{"compound": "ordered In0.25Al0.75Bi", "space_group": "Cm", "method": "PBEsol", "remark": "without LO-TO splitting", "highest optical phonon frequency at Γ [cm^-1]": 285}
{"compound": "CaGa2Se2Te2", "space_group": "C2", "method": "LDA", "V/N [A^3/atom]": 27}
{"compound": "CdHgZn2S4", "space_group": "Cm", "method": "LDA", "V/N [A^3/atom]": 21}
{"compound": "MgCd3S2Se2", "space_group": "R3m", "system": "biaxial ε∥ = -1%, (0001) plane", "method": "r²SCAN+SOC", "elastic strain energy [meV/atom]": 1.809, "mean biaxial stress (tension positive) [GPa]": -1.398}